Simulation summary

## W in Im-3m, #229, substitutional Pd (W site) at the mixed-character 1/2⟨111⟩ dislocation with 71° between line and Burgers vector, b = 1/2⟨111⟩, line direction ⟨111⟩, slip plane (110), defect spacing of 8.2 Å along the line
PBEsol results
distance between Pd and its closest neighboring atom in the bulk: 2.75 Å
Löwdin partial charge of Pd in bulk material: 0.34 e